Calculated properties

compound, case, theory, remark, result
NH2/NH-terminated amorphous Si3N4 after structural rearrangement, "one impact of a neutral 25 eV Cl atom, incident along the normal, on a line that passes 1.12 Å from N 4.2 Å below the top and 0.41 Å from Si 5.2 Å below the top, slab at 0 K, depths below the host's highest atom, negative above it", r2SCAN molecular dynamics, "one trajectory, not a mean; a learned potential made the glass", kinetic energy (KE) of the bombarding particle after 524.3 fs 0.15 eV
adsorbate-free monoclinic HfO2(-111), "one impact of a neutral 25 eV Xe atom, incident along the normal, aimed at a point 0.1 Å from the highest Hf atom, on a line that passes 1.69 Å from O at the top and 0.10 Å from Hf 0.9 Å below the top, slab at 0 K, depths below the host's highest atom, negative above it", r2SCAN molecular dynamics, "the total energy wasn't well conserved; one trajectory, not a mean", kinetic energy (KE) of the bombarding particle after 73.1 fs 1.39 eV; kinetic energy (KE) of the bombarding particle after 107.8 fs 2.43 eV; kinetic energy (KE) of the bombarding particle after 140.1 fs 2.57 eV; kinetic energy (KE) of the bombarding particle after 171.7 fs 2.59 eV
"initially bare Si(100), with buckled dimers (p(2×2)), after adding 13.5 F per nm²", "one impact of a neutral 25 eV H atom, incident along the normal, on a line that passes 0.72 Å from F 1.0 Å above the top and 1.81 Å from Si 0.2 Å below the top, slab at 0 K, depths below the host's highest atom, negative above it", r2SCAN molecular dynamics, "one trajectory, not a mean", kinetic energy (KE) of the bombarding particle after 0.1 fs 25.01 eV; kinetic energy (KE) of the bombarding particle after 1 fs 24.98 eV; kinetic energy (KE) of the bombarding particle after 2 fs 24.66 eV; kinetic energy (KE) of the bombarding particle after 2.9 fs 23.70 eV; kinetic energy (KE) of the bombarding particle after 3.8 fs 22.31 eV; kinetic energy (KE) of the bombarding particle after 4.8 fs 23.58 eV
"Mo(110), with half a layer of O in threefold hollows (2×1)", "one impact of a neutral 35 eV Ar atom, incident along the normal, aimed at a point 0.1 Å from the highest atom, which is O, on a line that passes 0.10 Å from O 1.1 Å above the top and 1.65 Å from Mo at the top, slab at 0 K, depths below the host's highest atom, negative above it", r2SCAN molecular dynamics, "one trajectory, not a mean", kinetic energy (KE) of the bombarding particle after 73.2 fs 2.38 eV; kinetic energy (KE) of the bombarding particle after 91.4 fs 2.56 eV; kinetic energy (KE) of the bombarding particle after 109.5 fs 2.58 eV; kinetic energy (KE) of the bombarding particle after 127.5 fs 2.57 eV